r²SCAN run on wurtzite aluminum nitride, Ca at the Al position adjacent to B at the Al position, global-minimum configuration found for each charge state (remark: not checked against measurements) finished: lowest principal value of the elastic dipole (positive if it expands the crystal) (charge +1, Fermi level at the valence band top) = 3.1 eV, middle principal value of the elastic dipole (positive if it expands the crystal) (charge +1, Fermi level at the valence band top) = 11.6 eV, highest principal value of the elastic dipole (positive if it expands the crystal) (charge +1, Fermi level at the valence band top) = 17.1 eV
DD-r2SCAN run on 4H-silicon carbide, interstitial H atom adjacent to Ga at the Si position, global-minimum configuration found for each charge state (remark: the pair may not be bound; not checked against measurements) finished: lowest principal value of the elastic dipole (positive if it expands the crystal) (charge -2, Fermi level at the valence band top) = 6.5 eV, middle principal value of the elastic dipole (positive if it expands the crystal) (charge -2, Fermi level at the valence band top) = 7.2 eV, highest principal value of the elastic dipole (positive if it expands the crystal) (charge -2, Fermi level at the valence band top) = 19.1 eV
HSE06 run on α-quartz SiO2 [P3221], Ga on Si's site next to S on O's site, in its lowest form at each charge (remark: depends on the cell's size; not checked against measurements) finished: lowest principal value of the elastic dipole (positive if it expands the crystal) (charge +1, Fermi level at the valence band top) = -18.8 eV, middle principal value of the elastic dipole (positive if it expands the crystal) (charge +1, Fermi level at the valence band top) = -1.0 eV, highest principal value of the elastic dipole (positive if it expands the crystal) (charge +1, Fermi level at the valence band top) = 8.0 eV
r²SCAN run on α-gallium nitride, In at the Ga position adjacent to B at the Ga position, global-minimum configuration found for each charge state (remark: not checked against measurements) finished: lowest principal value of the elastic dipole (positive if it expands the crystal) (charge +1, Fermi level at the valence band top) = -2.5 eV, middle principal value of the elastic dipole (positive if it expands the crystal) (charge +1, Fermi level at the valence band top) = -0.1 eV, highest principal value of the elastic dipole (positive if it expands the crystal) (charge +1, Fermi level at the valence band top) = 6.3 eV
r²SCAN run on theta-alumina, Si at the Al position adjacent to Si at the Al position, global-minimum configuration found for each charge state (remark: not checked against measurements) finished: lowest principal value of the elastic dipole (positive if it expands the crystal) (charge -2, Fermi level at the valence band top) = 11.6 eV, middle principal value of the elastic dipole (positive if it expands the crystal) (charge -2, Fermi level at the valence band top) = 11.8 eV, highest principal value of the elastic dipole (positive if it expands the crystal) (charge -2, Fermi level at the valence band top) = 37.7 eV
HSE06 run on monoclinic hafnium oxide [P21/c], interstitial Cu atom adjacent to Lu at the Hf position, global-minimum configuration found for each charge state (remark: the supercell may bias an open shell's anisotropy; not checked against measurements) finished: lowest principal value of the elastic dipole (positive if it expands the crystal) (charge +1, Fermi level at the valence band top) = 7.8 eV, middle principal value of the elastic dipole (positive if it expands the crystal) (charge +1, Fermi level at the valence band top) = 14.0 eV, highest principal value of the elastic dipole (positive if it expands the crystal) (charge +1, Fermi level at the valence band top) = 21.4 eV